Calculated properties

| Crystal | Space group | System | Method | Remark | Highest phonon wavenumber at q = 0 (without LO–TO splitting) [cm⁻¹] |
|---|---|---|---|---|---|
| V$_6$PdSb | Pm$\bar{3}$ | - | MACE-MPA-0 (machine-learned potential) | without LO-TO splitting | 168 |
| InAlBAs3 | P3m1 | - | DFT (LDA) | without LO-TO splitting | 618 |
| Ba$_2$Ag$_2$SeTeCl$_2$ | P4mm | - | HISS+SOC | without LO-TO splitting | 221 |
| K$_2$Li$_4$BiSb | Pmm2 | - | hybrid DFT (HSE06) | without LO-TO splitting | 393 |
| CaAuO$_2$ | C2/m | - | r2SCAN+D3(BJ)-ATM | without LO-TO splitting | 589 |
| RhCuTe$_4$ | P2/m | +1.6% uniaxial strain parallel to [100] | SevenNet-l3i5 (machine-learned potential) | without LO-TO splitting | 187 |
| Ag$_2$HgBr$_2$I$_2$ | P1 | - | GFN1-xTB (tight binding) | without LO-TO splitting | 160 |
| Sc$_2$HfO$_5$ | C2/c | - | DFT-PBEsol | without LO-TO splitting | 735 |